Calculated properties

Formula  System  Theory  Remark  E_b (positive = bound) vs. H_i at 6.8 Å depth in 4H-SiC, E_F = (E_V + E_C)/2 of 4H-SiC [eV]
Si vacancy with added H near the interface of nitrided SiO2 on 4H-SiC(11-20)  2.2 Å into the 4H-SiC from interface 1  DFT-r2SCAN  one site in one model; the defect moves or rebonds away from this site; includes a wider rearrangement of the stack; not checked against measurements  3.96